Calculations on SrFe2HfO6 in P4/mmm with PBE yield an enthalpy of formation of -1.92 eV atom⁻¹. Calculations on YSc3In3N7 in I4mm with MACE-MPA-0 (machine-learned potential) yield an enthalpy of formation of -0.92 eV atom⁻¹.